With AM05, we obtain for tetragonal Tl2HgSiSe4 (space group #121) (+1.2% shear strain between [110] and [001]) an energy relative to the unstrained cell of 0.080 meV/atom and a shear stress of 0.084 GPa.

With sX-LDA, we obtain for tetragonal Ba2Zn2OSe2F2 (space group #139) a calculated smallest direct gap of 2.804 eV.